Computed values

When a (110)-cut slab of Sr4ZnIn (thickness ≈ 8 Å, Cd substituted for the outermost In) is calculated with r2SCAN, the DOS near E_F (about ±0.2 eV) is 0.915 states/eV per atom.
When Ni2CuAl4 (space group Amm2) is calculated with LDA, the DOS near E_F (about ±0.2 eV) is 0.356 states/eV per atom.
We ran LDA on YB (space group Cmcm) and found that its DOS near E_F (about ±0.2 eV) is 0.691 states/eV per atom and its mean Fermi velocity ⟨v_F⟩ is 4.116 10⁵ m/s.
We ran optB88-vdW on a (110) film of HfPtNiIn (about 9 Å thick, with Cd for the outermost In) and found that its DOS near E_F (about ±0.2 eV) is 0.567 states/eV per atom.
When the (001) facet of MgPd2 (space group Pnma) (4.1 Å thick) is calculated with r2SCAN (remark: doubtful), the DOS near E_F (about ±0.2 eV) is 0.552 states/eV per atom.
When the (100) surface of CoNbGe2 (space group P4/nmm) (7.4 Å film) is calculated with LDA, the DOS near E_F (about ±0.2 eV) is 0.692 states/eV per atom.
When Y3CTe (space group Cmcm) is calculated with r2SCAN, the DOS near E_F (about ±0.2 eV) is 0.669 states/eV per atom.
When the (100) facet of Ta4AlGe (space group I422) (9.4 Å thick) is calculated with r²SCAN+D3(BJ), the DOS near E_F (about ±0.2 eV) is 0.734 states/eV per atom.
When the (11-20) facet of Y2PtTe (space group R3m) (12.4 Å thick) is calculated with r2SCAN, the DOS near E_F (about ±0.2 eV) is 0.335 states/eV per atom.
We ran r2SCAN on a (110)-cut slab of HfZrCSi (~12 Å thick, indexed on the ordered crystal's axes, outermost Si replaced by Al) and found that its DOS near E_F (about ±0.2 eV) is 0.453 states/eV per atom.
When the (001) facet of ZrNi2Ge3 (space group I4/mmm) (11.9 Å thick) is calculated with rev-vdW-DF2, the DOS near E_F (about ±0.2 eV) is 0.645 states/eV per atom.
We ran r2SCAN on the (10-10) facet of ReO3 (space group P6/mmm) (15.4 Å thick) and found that its DOS near E_F (about ±0.2 eV) is 0.220 states/eV per atom.